MACE-MPA-0 (machine-learned potential) predicts that MoZrN2 in P-6m2 (remark: doubtful: it relaxed to a cell whose proportions differ from the given one's by over 8%) has an elastic constant C44 of 116.2 GPa, a Poisson's ratio (Hill average) of 0.324, a longitudinal speed of sound in a polycrystal of 6.526 km/s, a transverse speed of sound in a polycrystal of 3.332 km/s and an elastic Debye temperature of 497.1 K.

MACE-MPA-0 (machine-learned potential) predicts that the calcium yttrium oxide Ca2YO3 in P-3m1, #164 has an elastic constant C44 of 61.42 GPa, a Poisson's ratio (Hill average) of 0.246, a longitudinal speed of sound in a polycrystal of 6.867 km/s, a transverse speed of sound in a polycrystal of 3.985 km/s and an elastic Debye temperature of 539.2 K.